DFT results

Task: estimate the r2SCAN+rVV10 result for ordered In0.5Al0.5Sb (110) [Pna2_1, no. 33].
Answer: γ_surf 0.58 J/m2

Task: estimate the r2SCAN+rVV10 result for Y2Mg2NiCuBi4 (01-12) [R3m, no. 160] (nonmagnetic calculation).
Answer: γ_surf 0.97 J/m2

Task: estimate the r2SCAN result for the (001) surface of SmRh2Ge2 [P4/nmm].
Answer: γ_surf 1.52 J/m2

Q: What does r2SCAN give for the (20-1) surface of K2TiO2(O2) [C2/c]?
A: The γ_surf is 0.49 J/m2.

Q: What does r2SCAN give for the (111) surface of SrGa2B2O7 [Cmcm]?
A: The γ_surf is 1.09 J/m2.

Q: What does r2SCAN give for La2ZrO5 (100) [Pnma, no. 62]?
A: The γ_surf is 1.01 J/m2.

Q: What does r2SCAN give for the (102) surface of Zr6O11 [Pmm2] (remark: may be polar)?
A: The γ_surf is 1.29 J/m2.

Task: estimate the r2SCAN result for the (221) surface of Ta6NiOs [Pm-3] (no spin).
Answer: γ_surf 3.03 J/m2